{"formula": "NiCoAl", "sg": "F-43m, cubic", "xc": "PW91", "net magnetic moment [μB per atom]": 0.37}
{"formula": "VOBr", "case": "sheet, -0.75% biaxial strain in its plane", "xc": "PBEsol", "net magnetic moment [μB per atom]": 0.67}
{"formula": "CrNi3", "sg": "R-3m, rhombohedral", "case": "(0001) biaxial strain, ε = -1.2%", "xc": "PBE", "net magnetic moment [μB per atom]": 0.30}
{"formula": "Cr3NiP4O16", "sg": "Pm, monoclinic", "xc": "r²SCAN", "net magnetic moment [μB per atom]": 0.42}
{"formula": "nickel tungstate", "sg": "P2/c, monoclinic", "case": "(001) biaxial strain, ε = -1.5%", "xc": "PW91", "net magnetic moment [μB per atom]": 0.33}
{"formula": "Fe3Co2Pt", "sg": "P-3m1, trigonal", "xc": "WC", "net magnetic moment [μB per atom]": 2.05}
{"formula": "MoCoSi", "sg": "F-43m", "case": "-3% biaxial strain in the (001) plane", "xc": "PBE", "net magnetic moment [μB per atom]": 0.00}
{"formula": "Bi2FeAlO6", "sg": "R3, rhombohedral", "case": "strained +3.38% in shear between [0001] and [11-20]", "xc": "PBE", "net magnetic moment [μB per atom]": 0.50}
{"formula": "kirschsteinite (CaFeSiO4)", "xc": "r²SCAN", "net magnetic moment [μB per atom]": 0.00}
{"formula": "CoMnO3", "sg": "R-3, rhombohedral", "case": "(0001) biaxial strain, ε = +0.8%", "xc": "LDA", "remark": "not the ground state", "net magnetic moment [μB per atom]": 1.20, "expt.": "unstrained CoMnO3 (ilmenite, R-3): saturation moment per atom 0.144 μB (extrapolated to 0 K and infinite field)"}
{"formula": "Co6MnO8", "sg": "R-3m, rhombohedral", "xc": "r²SCAN", "net magnetic moment [μB per atom]": 0.20}
{"formula": "CuFePt2F12", "sg": "P-1, triclinic", "case": "-1.5% axial strain in the [100] direction", "xc": "AM05", "net magnetic moment [μB per atom]": 0.31}